Calculated properties

Compound	Symmetry	Theory	Remark	net magnetization [μB/atom]	experimental value
Ca7Co8N8	P-4m2	DFT-r2SCAN	-	0.00	-
MgNiCu	Imma	DFT-r2SCAN	-	0.00	-
GeSi35C36	P3m1	DFT-r2SCAN	-	0.00	-
Hf6N	R-3	DFT-r2SCAN	-	0.00	-
Ni4GeAs	P21/m	DFT-r2SCAN	-	0.00	-
Mn2AuInTe2O12	P-1	r2SCAN+U	-	0.00	-
Co4IrPt4	Cmmm	DFT-r2SCAN	-	1.20	-
LiCu15InB15S32	P-4	B3LYP	-	0.00	-
Th2Ni3	Cmcm	DFT-r2SCAN	-	0.00	-
BaCO3	R3m	r2SCAN+rVV10	-	0.00	-
KBa5Po(BO3)3	I4/mcm	DFT-HSE06	-	0.00	-
Fe2GaV3O12	P-1	r2SCAN+U	-	0.00	-
LiVO(P2O7)	P21/c	DFT-r2SCAN	-	0.00	-
HgCdZn(SH)S2Cl	P3m1	HSE06+D3	-	0.00	-
CsY30N30	Fmmm	DFT-PBEsol	-	0.00	-
MnNi2	Immm	DFT-r2SCAN	-	0.00	-
La4Mg3W3O18	P-3	DFT-HSE06	-	0.00	-
NaMg2Zr2N	P-3m1	DFT-r2SCAN	-	0.00	-
A15 Fe	Pm-3n	DFT-r2SCAN	-	2.69	Fe (bcc ferrite (α)): saturation moment per atom = 2.22 μB
LuCdZn2As3	P-3m1	DFT-r2SCAN	-	0.00	-
Ni4Pt5	I4/mmm	DFT-r2SCAN	-	0.61	-
BiS2	Cmc21	r2SCAN+rVV10	-	0.00	-
CeHf7O16	P-1	DFT-r2SCAN	-	0.00	-
LiBS2	Pna21	DFT-r2SCAN	-	0.00	-
Dy2CdO2(BH4)2Br2	P-3	r2SCAN+rVV10	4f moments left out	0.00	-
BaCu2O4	C2/m	DFT-r2SCAN	-	0.00	-
Ni2Ir5Pt2	P-3m1	DFT-r2SCAN	-	0.00	-
Al31Bi2Sb15As16	P1	HSEsol	-	0.00	-
TiNb15Co16Ge12Si4	I-43m	revTPSS	-	0.00	-
BiNbO4	Pnna	DFT-HSE06	-	0.00	-
HfPtGe	Pnma	DFT-r2SCAN	-	0.00	-
Ca2SnS4	Pbam	r2SCAN+rVV10	-	0.00	-